First-principles data

* monoclinic Rb2TcCl4F2 (C2/m): r2SCAN+rVV10 shifted to the HSE06 gap refractive index at 589 nm for light polarized at 50° to a 1.69, n (λ = 589 nm, E at 39° to c) 1.88, index of refraction at 3° to the b-axis for a wavelength of 589 nm 1.91
* PtInF6 (C2/m): r2SCAN+rVV10 shifted to the HSE06 gap RI at 589 nm (along b) 1.62, refractive index at 589 nm for light polarized at 43° to a 1.74, n (λ = 589 nm, E at 28° to c) 1.75
* monoclinic Sr2Fe(BO3)2 (C2/m): r2SCAN+U shifted to the HSE06 gap n (λ = 589 nm, E at 13° to c) 1.76, refractive index at 589 nm for light polarized at 17° to a 1.83, index of refraction at 6° to the b-axis for a wavelength of 589 nm 1.83
* Rb2MnS3 (Cmce): r2SCAN+rVV10 shifted to the HSE06 gap real part of the refractive index for E ∥ a at 589 nm 2.66, RI at 589 nm (along b) 2.19, index of refraction along c at a wavelength of 589 nm 2.04